DFT results

- C10H12N2 (P2_1/c), at 1 GPa: GW (G0W0 from r2SCAN) calculated energy band gap 6.3 eV
- Zn2SnO4 (C2/m): PBEsol calculated energy band gap 1.2 eV
- C2I4O2Pt2 (C2/c), -1.5% biaxial strain in the (001) plane: r2SCANh calculated energy band gap 2.4 eV
- InNbCl5 (Imma): vdW-DF-cx calculated energy band gap 0.0 eV
- ordered CoCl0.5I2.5 (Amm2): HSE06 calculated energy band gap 1.3 eV
- Hf3Cr2C2N3 (I4mm): M06-SX calculated energy band gap 0.0 eV
- Heusler MnCo2Si (Fm-3m), +2% biaxial strain in the (111) plane: HSE06 calculated energy band gap 0.0 eV; vs lab value: unstrained MnCo2Si (full-Heusler, Fm-3m): band gap 0 eV (metallic, no gap)
- La4SnPbGe4 (P4/m): PBEsol calculated energy band gap 0.0 eV